Calculations on interstitial antimony in SbO2F (Cc, no. 9) with r2SCAN with HSE06 band edges (remark: further charges may be stable) yield a (+5/+4) charge transition level above the VBM of 1.08 eV, a (+5/+4) charge transition level below the CBM of 2.16 eV, a (+4/+3) charge transition level above the VBM of 1.09 eV, a (+4/+3) charge transition level below the CBM of 2.15 eV, a (+3/+1) charge transition level above the VBM of 2.74 eV and a (+3/+1) charge transition level below the CBM of 0.50 eV.
With r2SCAN+rVV10 with HSE06 band edges, we obtain for a sulfur vacancy defect in ZrSnS3 (Pnma, no. 62) (crystallographic site 4c, frac. coords. [0.27, 0.25, 0.22]) (remark: further charges may be stable) a (+2/+1) charge transition level above the VBM of 0.84 eV, a (+2/+1) charge transition level below the CBM of 0.69 eV, a (+1/0) charge transition level above the VBM of 1.01 eV and a (+1/0) charge transition level below the CBM of 0.51 eV.